## single adatom of W on the Rh(111) substrate capped with one pseudomorphic Cu layer
PBEsol results
remark: the adatom is metastable, as it's lower once it enters or rearranges the surface; it's partly embedded in the top layer; the added element's arrangement is assumed
energy change when the adatom swaps with a surface atom: -1.777 eV